DFT results

We ran DFT (r2SCAN) on Sc$_4$Ir$_2$PdGa (R-3m) and found that its reflectance dip wavelength is 430 nm and its minimum reflectance of the dip is 32 %.

When Hf$_3$N$_2$ (P-3m1) is calculated with DFT (r2SCAN), the reflectance dip wavelength is 600 nm and the minimum reflectance of the dip is 46 %.

We ran DFT (r2SCAN) on Ba$_2$PdCuSn$_4$ (Amm2) and found that its reflectance dip wavelength is 440 nm and its minimum reflectance of the dip is 41 %.

When CaTiRh (P4/nmm) is calculated with DFT (r2SCAN), the reflectance dip wavelength is 580 nm and the minimum reflectance of the dip is 34 %.

When Hf4MnIr2 (R-3m) is calculated with DFT (r2SCAN), the reflectance dip wavelength is 720 nm and the minimum reflectance of the dip is 43 %.

When CaCu$_2$Ga$_2$ (P4/nmm) is calculated with DFT (r2SCAN), the reflectance dip wavelength is 700 nm and the minimum reflectance of the dip is 72 %.

We ran DFT (r2SCAN) on Rb2Au2Sn (C2/c) and found that its reflectance dip wavelength is 690 nm and its minimum reflectance of the dip is 45 %.

We ran r2SCAN+rVV10 on Ba$_2$PtBi$_3$ (Fmmm) and found that its reflectance dip wavelength is 720 nm and its minimum reflectance of the dip is 39 %.

When ordered SrAu$_2$Sn$_{0.5}$Ge$_{1.5}$ (P-4m2) is calculated with DFT (r2SCAN), the reflectance dip wavelength is 570 nm and the minimum reflectance of the dip is 44 %.

When NdPdCd2 (Cmcm) is calculated with DFT (r2SCAN), the reflectance dip wavelength is 670 nm and the minimum reflectance of the dip is 50 %.

When Y2Pd2Sn (P4/mbm) is calculated with DFT (r2SCAN), the reflectance dip wavelength is 540 nm and the minimum reflectance of the dip is 47 %.

We ran DFT (r2SCAN) on Co$_2$FeAl (P4/mmm) and found that its reflectance dip wavelength is 410 nm and its minimum reflectance of the dip is 49 %.

We ran DFT (r2SCAN) on ScMgRuPd (P4mm) and found that its reflectance dip wavelength is 480 nm and its minimum reflectance of the dip is 42 %.

When HfCu2Ag (Fm-3m) is calculated with DFT (r2SCAN), the reflectance dip wavelength is 490 nm and the minimum reflectance of the dip is 28 %.

When W$_2$RuIr (Pmma) is calculated with DFT (r2SCAN), the reflectance dip wavelength is 570 nm and the minimum reflectance of the dip is 57 %.

We ran DFT (r2SCAN) on YCuZnGa$_2$ (I-4m2) and found that its reflectance dip wavelength is 400 nm and its minimum reflectance of the dip is 42 %.

We ran r2SCAN+rVV10 on Y3ScTe4 (Cmmm) and found that its reflectance dip wavelength is 490 nm and its minimum reflectance of the dip is 9 %.

We ran DFT (r2SCAN) on ZrTa$_5$Ru$_6$ (P2/m) and found that its reflectance dip wavelength is 570 nm and its minimum reflectance of the dip is 52 %.

We ran DFT (r2SCAN) on TiTaVRh (P4mm) and found that its reflectance dip wavelength is 410 nm and its minimum reflectance of the dip is 48 %.

When MgAu$_2$Al$_2$ (Pmmn) is calculated with DFT (r2SCAN), the reflectance dip wavelength is 420 nm and the minimum reflectance of the dip is 54 %.

We ran r2SCAN+rVV10 on La5AsSe4 (I4/mmm) and found that its reflectance dip wavelength is 600 nm and its minimum reflectance of the dip is 16 %.

When LaIr$_2$Zn$_4$ (P4$_2$/mnm) is calculated with DFT (r2SCAN), the reflectance dip wavelength is 650 nm and the minimum reflectance of the dip is 56 %.

We ran DFT (r2SCAN) on Fe$_3$Co$_5$ (Cmmm) and found that its reflectance dip wavelength is 460 nm and its minimum reflectance of the dip is 50 %.

We ran DFT (r2SCAN) on Sc4RhAg3 (P4/mmm) and found that its reflectance dip wavelength is 490 nm and its minimum reflectance of the dip is 32 %.